DFT results

ZnCd3Te3S (space group Pmm2), -2% [001] uniaxial strain
functional: mBJ
computed smallest direct gap: 1.619 eV

NiIrBaAs2 (space group I-4m2)
functional: HSE06
volume: 21 Å³ per atom

BiTlMg (space group F-43m)
functional: r2SCAN
energy of formation: -0.1 eV per atom

Ga2PdCaGe (space group I4mm)
functional: PET-OMat-S (machine-learned potential)
volume: 20 Å³ per atom